Calculated properties

Crystal	Symmetry	Case	Method	Result
CsMg4Ga5Te12	P1, no. 1	-	HSE	computed smallest direct band-gap energy Eg,dir 2.21 eV; computed band-gap energy (incl. SOC) 1.93 eV
Ti2Pt2PbSn(113)	P-4m2, no. 115	-	r2SCAN+rVV10	surface energy per unit area 1.99 J/m²
Nb3Rh8Pd5	C2/m, no. 12	-	r²SCAN	ΔHf -0.41 eV atom⁻¹
SrLu2O4	Pnma	-	r²SCAN	net magnetic moment μ 0.00 μ_B/atom
Pt2Br3F5(010)	P2/c, no. 13	-	r2SCAN+rVV10	ionization potential (semilocal DFT) 8.03 eV; depth of the conduction band minimum below the vacuum level in semilocal DFT 6.76 eV
MgCdTe2	I-42d, no. 122	-	DD-RSH-CAM with spin-orbit coupling	computed E_gap 2.70 eV
CsGaSe2-mC16	C2/c	(010) surface	r2SCAN+rVV10	surface energy per unit area 0.17 J/m²
LaIn2(103)	Imma, no. 74	-	r²SCAN	surface energy per unit area 0.78 J/m²